DFT results

WTaS₂Se₂, Br on the Se site (next to 1 Ta and 2 W) in a sheet, sublattice concentration 1/12; PBEsol; density of states within about 0.4 eV of the Fermi level: 0.439 states/eV per atom
Mg2TiIr5B2 [P4/mbm], Nb substituting for Ti, 1 in 4; r²SCAN; density of states within about 0.4 eV of the Fermi level: 0.189 states/eV per atom
MgY₂Rh₄P₃ (magnesium yttrium rhodium phosphide) [C222]; PBEsol (remark: doubtful: it relaxed to a cell whose proportions differ from the given one's by over 8%); density of states within about 0.4 eV of the Fermi level: 0.451 states/eV per atom
Fe6GeSi [P4/mmm]; SCAN+rVV10; density of states within about 0.4 eV of the Fermi level: 0.547 states/eV per atom; spin polarisation near the Fermi level: -11.28 %; largest spin moment on one atom: 2.490 μB
CaPtZnAl₂ intermetallic [I4mm], Mg on the Zn site, sublattice concentration 1/9; r²SCAN; density of states within about 0.4 eV of the Fermi level: 0.462 states/eV per atom
CaNiCuSi₂ (calcium nickel copper silicide) [I4̄m2]; AM05; density of states within about 0.4 eV of the Fermi level: 0.480 states/eV per atom
Sr4CaB3N6 [Im-3m], P substituting for N, 1 in 12; AM05; density of states within about 0.4 eV of the Fermi level: 0.298 states/eV per atom
Ca₂PtNi₃ intermetallic [R3̄m]; HSEsol; density of states within about 0.4 eV of the Fermi level: 0.434 states/eV per atom
GeSb2Te4 [R-3m]; revTPSS; density of states within about 0.4 eV of the Fermi level: 0.459 states/eV per atom
Ti₃ZnN (titanium zinc nitride) [P6₃/mmc], neutral N-on-Zn antisite defect, 30-atom host supercell; r²SCAN; density of states within about 0.4 eV of the Fermi level: 0.526 states/eV per atom
Ti₅Te (titanium telluride) [Cmmm], neutral vacant Ti site (site 3 of 3), 36-atom host supercell; r²SCAN; density of states within about 0.4 eV of the Fermi level: 1.181 states/eV per atom
Rh₇Al intermetallic [Fm3̄m], Au on the Rh site (next to 2 Al and 10 Rh), sublattice concentration 1/28; HSE03; density of states within about 0.4 eV of the Fermi level: 0.700 states/eV per atom
Ti₃TaWC₅ (titanium tantalum tungsten carbide) [R3m], neutral vacant C site (site 2 of 5), 40-atom host supercell; PBEsol; density of states within about 0.4 eV of the Fermi level: 0.302 states/eV per atom
SrMgCu₂Ga₂ intermetallic [C2/m]; r2SCAN+SOC; density of states within about 0.4 eV of the Fermi level: 0.358 states/eV per atom
TiTa4NbC6 [P3m1], neutral C vacancy (site 1 of 6), 48-atom cell; r2SCAN+rVV10; density of states within about 0.4 eV of the Fermi level: 0.304 states/eV per atom
ZrCuAl₂ intermetallic [C2/m], Ta on the Zr site (16-fold site), sublattice concentration 1/9; HSE06; density of states within about 0.4 eV of the Fermi level: 0.219 states/eV per atom
Mg₁₅CuSi₈ (magnesium copper silicide) [Cm]; HSE06; density of states within about 0.4 eV of the Fermi level: 0.188 states/eV per atom
ZrNiCuAl intermetallic [P3̄m1], Ga on the Al site (next to 6 Ni), sublattice concentration 1/8; r²SCAN; density of states within about 0.4 eV of the Fermi level: 0.493 states/eV per atom
Y₈As₃PS₄ [R3̄m]; optPBE-vdW; density of states within about 0.4 eV of the Fermi level: 0.332 states/eV per atom
CuCaBN [P4/nmm], neutral vacant B site, 32-atom host supercell; r2SCAN+D3(BJ); density of states within about 0.4 eV of the Fermi level: 0.248 states/eV per atom
fcc iron [Fm3̄m], Zn on a lattice site, sublattice concentration 1/27; r2SCAN+rVV10; density of states within about 0.4 eV of the Fermi level: 0.819 states/eV per atom; spin polarisation near the Fermi level: -66.01 %; net spin moment of the cell: 73.04 μB; largest spin moment on one atom: 2.927 μB
delta′-NbN [P63/mmc], F substituting for N, 1 in 18; r²SCAN; density of states within about 0.4 eV of the Fermi level: 0.207 states/eV per atom
RuPdSi4 [R-3m], neutral Ru-on-Pd antisite, 24-atom cell; r²SCAN; density of states within about 0.4 eV of the Fermi level: 0.437 states/eV per atom
Sr₄Cu₁₅AgAs₈ (strontium copper silver arsenide) [Cm]; SOGGA11; density of states within about 0.4 eV of the Fermi level: 0.240 states/eV per atom